DFT results

Q: What does DFT-PBEsol give for RuPt2Li (space group P4/mmm, No. 123) (constrained to the RuPt2Au lattice)?
A: The electrical resistivity at 300 K is 14.0 uOhm cm.

Q: What does hybrid DFT (HSE06) give for In2GeO (space group I-42d, No. 122) (remark: without LO-TO splitting)?
A: The highest phonon wavenumber at q = 0 (without LO–TO splitting) is 328 1/cm.

Task: estimate the hybrid DFT (HSE06) result for Ir2ZnAl (space group I4/mmm, No. 139).
Answer: electronic density of states near the Fermi level (within about 0.4 eV) 0.196 states/eV per atom

Q: What does DFT-PBEsol give for Cd2In3AlO8 (space group R-3m, No. 166) (remark: doubtful)?
A: The ⟨ε_∞⟩ is 4.762, the mean phonon thermal conductivity κ_ph at a temperature of 300 K is 12.30 W m-1 K-1, the κ_L perpendicular to c at room temperature is 12.69 W m-1 K-1, the lattice thermal conductivity parallel to c (300 K) is 11.53 W m-1 K-1, the direction-averaged lattice contribution to the thermal conductivity at room temperature with every element isotopically pure is 12.42 W m-1 K-1 and the long-wavelength refractive index n_∞ averaged over polarisation directions is 2.182.